According to TASK, oxygen vacancy with incorporated nitrogen near the interface between amorphous HfO2 and the amorphous In3GaZn2O8 beneath it (6.4 Å into the amorphous In3GaZn2O8 from interface 1) (remark: one site in one model; a metastable level in HSE06; the glass itself may hold the carrier; includes a wider rearrangement of the stack; the same calculation in HSE06 missed its lab check) has a (+3/+2) charge transition level above the VBM of amorphous In3GaZn2O8 of 0.57 eV.